r2SCAN+rVV10 run on amorphous Hf2Si2O5N2, reaction Hf-O + NH3 → Hf-NH2 + H-O of one molecule with one Hf-O bond, at one 2.33 Å bond picked as typical, with the attacked Hf bonded to 5 O and 2 N, and the leaving O to 1 Si and 2 Hf at angles of 87° and 108° to the bond, with the molecule beside it, before it reacts (remark: a learned potential made the glass; other bonds change too) finished: leaving-group distance d(Hf–O_lg) at the attacked Hf = 2.27 Å, distance of the molecule's nitrogen atom from the attacked hafnium atom = 3.41 Å, distance of the transferred hydrogen atom from the molecule's nitrogen atom = 1.02 Å, distance d(O–H) between the leaving and transferred atoms = 2.90 Å